{"formula": "CdGeN2 (cadmium germanium nitride)", "sg": "P41212, No. 92", "xc": "r2SCAN+rVV10", "magnetization M [μ_B/atom]": 0.00}
{"formula": "TiSi2O5", "sg": "Immm, No. 71", "xc": "r2SCAN+U", "magnetization M [μ_B/atom]": 0.00}